Computed values

gas-phase reaction GeH4 + CH3C(O)OH → GeH3OC(CH3)(O) + H2 by CCSD(T)//ωB97X-D3(BJ) (remark: the same calculation in ωB97M-V missed its lab check on activation energies; its basis overbinds saddles with such heavy atoms, so the barrier is probably too low) -> activation enthalpy at 298 K (from separated reactants, singlet path) 157.2 kJ/mol
cubic AlP in F-43m, under uniaxial tension along [100], all other stress components relaxed by r²SCAN -> true tensile stress (at 1% tensile strain) 0.96 GPa, true tensile stress (at 2.5% tensile strain) 2.48 GPa, true tensile stress (at 5% tensile strain) 5.18 GPa, true tensile stress (at 7.5% tensile strain) 8.08 GPa, true tensile stress (at 10% tensile strain) 11.1 GPa, true tensile stress (at 12.5% tensile strain) 14.2 GPa
the reaction SiH2I2* → SiHI2* + H* on Si-terminated NiSi2(111) precovered with 7.8 CO per nm², 1.15 nm² cell by harmonic transition-state theory on rev-vdW-DF2 (remark: this method missed its lab check on clean surfaces' barriers; the surface itself rearranges; the layer rearranges into a lower form than its reference; the layer has a lower arrangement that the search missed; counts from the reactant's rearranged layer; the top may be too high, as its layer is in a higher form than the reactant's; the layer is metastable) -> log10 of the forward rate constant in s⁻¹ (200 °C) 2.4, log10 of the forward rate constant in s⁻¹ (300 °C) 4.1, log10 of the forward rate constant in s⁻¹ (400 °C) 5.3
amorphous Ga-Zn-O with Ga:Zn = 1:1, O atom (bonded to 1 Ga and 2 Zn at 1.87 to 1.99 Å), defect-free, melt-quenched sample 5 by HSE06 on r2SCAN geometries (remark: such values missed their lab check; a learned potential made the glass) -> quadrupole coupling C_Q of ¹⁷O -4.51 MHz
wurtzite AlN, osmium-on-aluminum substitution, total magnetic moment 2 μB for q = -1 and 3 μB for q = -2 by HSE06 (remark: a lower electronic state was found; such energies were too low in their lab check) -> vertical photoionization energy (electron release from charge -2) 2.06 eV, vertical emission energy if radiative (hole capture at charge -2) 3.53 eV
amorphous In-Ga-Zn oxide (In:Ga:Zn = 3:1:1), O atom (bonded to 2 In, 1 Ga and 1 Zn; 3.10 Å from the defect) at an O vacancy holding one H (charge +1; as H on metal; the missing O was bonded to 2 In and 2 Zn; nearest metals Zn at 1.7 Å, Zn at 1.8 Å, In at 2.5 Å, In at 2.7 Å and Zn at 3.6 Å) by r²SCAN (remark: such values missed their lab check; a learned potential made the glass) -> quadrupole coupling C_Q of ¹⁷O 2.77 MHz, field-gradient asymmetry η 0.52
reaction Al(CH3CH(CH2)CH3)3Cl* + Cu* → Al(CH3CH(CH2)CH3)2Cl* + Cu(CH3CH(CH2)CH3)* on Al/Cu-terminated η2-CuAl(001) (axes b < c < a) by harmonic transition-state theory on RPBE//rev-vdW-DF2 (remark: only an estimate, as no saddle converged) -> log10 of the forward rate constant in s⁻¹ (200 °C, per site at unit coverages) 8.7, log10 of the forward rate constant in s⁻¹ (300 °C, per site at unit coverages) 9.5, log10 of the forward rate constant in s⁻¹ (400 °C, per site at unit coverages) 10.1, log10 of the backward rate constant in s⁻¹ (300 °C, per site at unit coverages) 3.3
freestanding (101)-oriented tetragonal ZrO2 (P42/nmc) thin film with a thickness of 6 cation layers, 3.6 × 3.6 × 5.2 Å indexing cell, bare, 1 Zr replaced by Sn per 45 Å² cell, dopants in the middle layers by one-shot HSE06 on r2SCAN+rVV10 orbitals and geometries (remark: not checked against measurements) -> solution energy (taking up rutile SnO2 and giving off monoclinic ZrO2) 0.481 eV per Sn
rutile GeO2, molybdenum-on-germanium substitution, charge 0, spin 1, about D2h symmetry, nucleus: Ge with 6 O at 1.86 to 1.91 Å, 3.47 Å from the atom with the most spin, mean of 4 alike by DD-PBE0 on HSE06 geometries (remark: the isotropic part lacks core polarization) -> isotropic ⁷³Ge hyperfine coupling a -6.21 MHz, axial ⁷³Ge hyperfine coupling b (A∥ = a + 2b) -0.25 MHz
α-cristobalite SiO2(101) with 4.9 single silanols per nm², band of the O-H stretch of OH bonded to Si (one mode per cell) at the reacting site before the step In-O-H* + HfCl4 → In-O-HfCl3* + HCl (earlier: InMe3 binds at O-H and loses Me as CH4, then H2O replaces the grafted group's Me with OH, releasing CH4 (twice)), 1.6 nm² cell by r2SCAN+rVV10 -> mean length of the stretching bonds 0.962 Å, Cartesian force constant between the bond's two atoms (along the bond) 49.7 eV/Å²
cubic AlOs in Pm-3m, vacancy-mediated migration of molybdenum, substituting for Al, as a complex with a vacant Al site by RPBE on r2SCAN geometries (remark: the same calculation in r2SCAN missed its lab check) -> activation energy of diffusion at a fixed vacancy concentration 4.56 eV
Nb2N in P-31m, dissolved V, rich limits set by the pure elements or spontaneous vacancies, ignoring other compounds by RPBE on r2SCAN geometries (remark: not checked against measurements) -> equilibrium activation energy of diffusion as an interstitial, from its most stable site (Nb-rich) 5.76 eV, equilibrium activation energy of diffusion as an interstitial, from its most stable site (N-rich) 6.98 eV
reaction Co(acac)3* → Co(acac)2* + acac* on Si-terminated CoSi2(111) precovered with 2.0 acac per nm², 1.49 nm² cell, acac: acetylacetonate by optB88-vdW//rev-vdW-DF2 (remark: the same calculation in rev-vdW-DF2 missed its lab check on clean surfaces' barriers; the surface itself rearranges; a lower path may have been missed; DFT didn't follow the whole path) -> activation barrier from the adsorbed reactant 1.45 eV, energy of the transition state relative to the gas-phase reactant 0.14 eV
elementary step H2O* → OH* + H* on PF3-covered Rh(111) with 3.0 preadsorbed PF3 per nm², slab area 1.01 × 10⁻¹⁴ cm² per cell by r2SCAN+rVV10//rev-vdW-DF2 (remark: the same calculation in rev-vdW-DF2 missed its lab check on clean surfaces' barriers; the slab's lower magnetic state isn't used) -> activation barrier from the adsorbed reactant 1.05 eV, reverse activation barrier from the separately adsorbed products 1.14 eV, energy of the transition state relative to the gas-phase reactant 0.32 eV, energy of the transition state less that on the clean surface, both relative to the gas 0.00 eV
clean Si(100) (p(2×2), buckled dimers), one impact of a neutral 50 eV Xe atom, perpendicular incidence, nominal impact point 0.1 Å from the topmost Si, incidence axis 0.10 Å from Si in the top layer and 1.82 Å from Si 1.4 Å below that layer, Ts = 0 K, evaluated at the projectile's force maximum by PBEsol on r2SCAN geometries (remark: not checked against measurements; one trajectory, not a mean) -> potential energy (relative to the slab at rest and the projectile far away) 7.83 eV
Mo substituting for one Al atom in the outermost atomic layer of Al-terminated NiAl(100) by BEEF-vdW on rescaled rev-vdW-DF2 geometries (remark: the same calculation in rev-vdW-DF2 missed its lab check on pure metals) -> segregation energy (from the like site 5.7 Å deep, negative if this site is favored) -0.48 eV
NiSi(010) (clean surface, Pnma indexing, b = shortest axis), O atom (bonded to H and Si, and to Si of the surface) of intact adsorbed SiMe3(OH), θ = 0.89 nm⁻² by r2SCAN on r2SCAN+rVV10 geometries (remark: the thin slab distorts; the surface is metastable, as it has a lower form) -> Bader charge of O (ground state) -1.59 e, Bader charge of O (with the core hole, counting its charge) -1.01 e, adsorbate's gain of Bader electrons with the core hole (which overstates the charge transfer) 0.46
defect complex V_O + 2 F near the heterointerface of a monoclinic HfO2(001) film on amorphous SiO2, 6.2 Å into the a-SiO2 from interface 1 by r²SCAN (remark: one site in one model; not checked against measurements) -> binding energy (positive if bound) relative to 2 free F atoms (charge 0 before and after) 10.74 eV, binding energy (positive if bound) relative to 2 free F atoms (Fermi level at mid-gap of monoclinic HfO2) 10.74 eV, binding energy (positive if bound) relative to 2 free F atoms (Fermi level at the CBM of monoclinic HfO2) 10.74 eV
Si-Si bond oxidation in an aqueous medium with ClO⁻ as the oxidant (silicon represented by a Si(SiH3)2F-SiH3 cluster), explicit solvation by 3 extra waters, 1 molar etchant, oxidation in more than one elementary step by ωB97M-V/SMD//B3LYP-D4 (remark: this method missed its lab check; no saddle was found, so a constrained structure stands in for it) -> electronic energy of the first transition state relative to the separated reactants (Si-O forms) -34.1 kJ/mol
amorphous InGaZnO4 (cooled at 3 K/ps), Ga atom (bonded to 4 O; 2.41 Å from the defect) at interstitial H (charge -1; as a hydroxyl; nearest metals Ga at 2.4 Å, Zn at 2.4 Å, In at 2.5 Å, In at 2.8 Å and Ga at 3.3 Å) by HSE06 on r2SCAN geometries (remark: such values missed their lab check; a learned potential made the glass; it may ionize in a larger cell; metals trap two of the electrons, and in HSE06 such forms are almost never as stable as charge +1; includes a lasting rearrangement of the glass; the sign means little, as η is near 1) -> quadrupole coupling C_Q of ⁷¹Ga 11.7 MHz
CH2OH(ads) on Cl-precovered Ir(111) with an Cl areal density of 7.8 × 10^14 cm⁻², slab area 1.03 × 10⁻¹⁴ cm² per cell by rev-vdW-DF2 (remark: this method missed its lab check on clean surfaces; the layer rearranges into a higher form than its reference, and a lower one may exist; the search may have missed a lower arrangement of the layer) -> formation energy (against CH4(g), H2O(g) and H2(g)) 1.24 eV, change in adsorption energy from the clean surface (positive if weaker) 0.50 eV
hexagonal La2O3, germanium–germanium defect pair (Ge_La–Ge_La), charge -1, spin 1/2, about C1 symmetry, nucleus: O with 4 La at 2.30 to 2.56 Å, part of the defect, 3.38 Å from the atom with the most spin by PBEsol on HSE06 geometries (remark: this charge is never the stable one) -> isotropic ¹⁷O hyperfine coupling a -0.25 MHz, axial ¹⁷O hyperfine coupling b (A∥ = a + 2b) -0.24 MHz, quadrupole coupling eQVzz/h of ¹⁷O -1.11 MHz, net spin on the atom (in its Voronoi cell) 0.001 electrons
shorted capacitor of (0001)-oriented wurtzite-type GaN with (001)-oriented, RuO2-terminated SrRuO3 electrodes, N = 8 cation layers, cubic (Pm-3m) perovskite SrRuO3 electrodes in-plane strained to the film, one domain by PBEsol with a finer k-mesh on r2SCAN+rVV10 geometries (remark: the same calculation in HSE06 missed its lab check; an electrode reconstructed; an interface reacted; a band edge may be pinned at the Fermi level; in GaN, electron barriers came out too high and hole barriers too low) -> electron barrier (interface that the polarization points away from) 1.26 eV, electron barrier (interface that the polarization points toward) 0.18 eV, hole barrier (interface that the polarization points away from) 0.67 eV, hole barrier (interface that the polarization points toward) 1.75 eV
amorphous phase of GeSe2, reaction Se-Se + H2 → Se-H + H-Se of one molecule with one Se-Se bond, at one 2.31 Å bond picked for a low transition state and for a low product, with the attacked Se bonded to 1 Se and 1 Ge, and the leaving Se to 1 Se and 1 Ge at an angle of 100° to the bond, before the molecule comes by r2SCAN+rVV10 (remark: a learned potential made the glass) -> Bader charge of the attacked Se -0.17 e, Bader charge of the leaving Se -0.20 e
H-occupied O vacancy in amorphous In-Sb oxide with In:Sb = 5:1, charge -1, H coordinated by 2 In (1.95 Å, 2.05 Å), nearest-neighbour O of H at 2.63 Å by r²SCAN (remark: a learned potential made the glass; this method's wavenumbers just missed their lab check) -> highest harmonic wavenumber of H 1239 cm-1, Bader charge of H -0.50 e
Rh at the Σ11 (332)[1-10] symmetric tilt grain boundary in bcc Mo, one solute atom per 0.93 nm² by PBEsol (remark: the same calculation in r2SCAN missed its lab check) -> segregation energy from a substitutional site in bulk Mo (negative if bound) (most stable site) -1.52 eV
hydroxylated rutile SnO2(110) with terminal OH at 4.7 nm⁻² and bridging OH at 4.7 nm⁻², reaction O-H* + SiH3(NiPr2) → O-SiH3* + HNiPr2 (first ligand exchange), slab model with a 1.29 nm² lateral cell by HSE06-D3(BJ)//r2SCAN+rVV10 (remark: r2SCAN+rVV10 missed its lab check on barriers; a higher saddle may lie on the way; a lower path may exist; other bonds change too; sensitive to the slab's thickness; the by-product is still bonded) -> reverse barrier (from the adsorbed products) 0.22 eV
reaction CuCl* → Cu* + Cl* on Al-terminated θ-CuAl2(001) precovered with 19.2 H per nm², slab area 1.46 × 10⁻¹⁴ cm² per cell by harmonic transition-state theory on RPBE//rev-vdW-DF2 (remark: the surface itself rearranges; the barrier may be too high, as the path starts above the reactants' lowest state; the saddle has no imaginary mode on a rigid slab; the layer rearranges into a higher form than its reference, and a lower one may exist; the saddle is mainly another motion than the bond's breaking) -> log10 of the backward rate constant in s⁻¹ (300 °C, per site at unit coverages) 5.0
amorphous phase of In-Ga-Zn-O with 3:2:1 cation stoichiometry, O atom (bonded to 1 In and 2 Ga; 2.27 Å from the defect) at interstitial H (charge +1; as a hydroxyl; nearest metals Ga at 2.4 Å, Zn at 2.5 Å, Ga at 2.8 Å, Zn at 2.9 Å and Ga at 3.1 Å) by r²SCAN (remark: not checked against measurements; a learned potential made the glass; without the cell's charged background, about 0.2 eV higher per unit of positive charge; with the core hole its sign may differ) -> initial-state O 1s binding-energy shift (relative to its element's mean in the defect-free film) 0.70 eV, initial-state O 1s binding-energy shift (relative to the same atom without the defect) 0.20 eV
near-interface C_O in an a-SiO2/a-InGaZnO4 stack, 1.2 Å into the a-SiO2 from interface 1 by HSE06 (remark: one site in one model; a metastable level; this method missed its lab check) -> transition level above valence band of amorphous InGaZnO4 (+1/0) 1.89 eV
amorphous phase of Sc2O3, one Ne atom, solute at rest in its lowest-energy site in one amorphous cell, centred 2.06 Å from the nearest atom of the solute-free host, minimum solute–host separation r(Ne–O) = 2.33 Å by r2SCAN+rVV10 (remark: a learned potential made the glass) -> harmonic wavenumber of the guest with the glass held still (highest mode) 290 cm-1, harmonic wavenumber of the guest with the glass held still (2nd highest mode) 230 cm-1, harmonic wavenumber of the guest with the glass held still (3rd highest mode) 170 cm-1
bixbyite In2O3, selenium-on-oxygen substitution, charge +1, spin 1/2, about C1 symmetry, nucleus: O with 4 In at 2.13 to 2.27 Å, 3.19 Å from the atom with the most spin by HSE06 (remark: this charge is never the stable one) -> isotropic ¹⁷O hyperfine coupling a -23.6 MHz, axial ¹⁷O hyperfine coupling b (A∥ = a + 2b) -8.85 MHz, quadrupole coupling eQVzz/h of ¹⁷O -2.15 MHz, field-gradient asymmetry η 0.55, net spin on the atom (in its Voronoi cell) 0.054 electrons, net s spin on the atom (in its PAW sphere) 0.003 electrons